Calculated properties

crystal & space group & case & functional & remark & result \\
\hline
InAl7As7P & Cm & at 4 GPa & r2SCAN meta-GGA & doubtful & mean electron mass 0.32 m_e \\
SrBi2S4 & R3m & R3m order with 20% unlike pairs & DFT-LDA & doubtful: it includes the strain energy of another functional's geometry & energy relative to the R-3m order with 40% unlike pairs 159.4 meV/atom \\
CrIr3 & Pm-3m & +1.5% shear strain between [110] and [001] & HSE06 hybrid DFT & - & density of states within about 0.2 eV of the Fermi level 0.517 states/eV per atom; spin polarisation near the Fermi level 40.81 %; largest spin moment on one atom 2.912 μB \\
ordered PtS$_{1.6}$Se$_{0.4}$ & P$\bar{3}$m1, No. 164 & - & sX-LDA & - & computed band gap 0.57 eV \\
Sr$_{2}$CoZnO$_{2}$Te$_{2}$ & P3m1, No. 156 & - & r2SCAN meta-GGA & - & net moment 0.37 μB/atom \\
V$_{2}$Se$_{5}$ & Pmmn, No. 59 & - & HSE06+D3 & - & volume 29.2 Å³/atom \\
Co$_{2}$NiAl$_{5}$ & R$\bar{3}$m, No. 166 & - & DFT (PBEsol) & - & lattice constant a 2.707 Å; lattice constant c 51.24 Å; density 4.773 g/cm³; mean distance to the nearest neighbour 2.542 Å; shortest distance from Co to its first shell of neighbours 2.436 Å; longest distance from Co to its first shell of neighbours 2.707 Å \\
C10H8N3O6V & C2 & - & RS-DDH & - & computed band gap 5.47 eV \\
V2Re2C3 & C2/m & - & r2SCAN meta-GGA & - & density 11.91 g/cm³; mean distance to the nearest neighbour 2.077 Å; lattice constant a 9.747 Å; lattice constant b 2.890 Å; lattice constant c 5.112 Å; β of the conventional cell 98.88 ° \\
Be$_{2}$Cd$_{3}$SSe$_{4}$ & Imm2, No. 44 & - & DFT (PBEsol) & - & bulk modulus 61 GPa \\
TlBiCl$_{6}$ & R$\bar{3}$m, No. 166 & - & DFT (PBEsol) & doubtful & hole mass (harmonic mean over directions) 1.869 m_e \\
RuIr$_{3}$O$_{8}$ & Immm, No. 71 & (100) in-plane biaxial strain of -3% & r2SCAN meta-GGA & - & volume 10.2 Å³/atom \\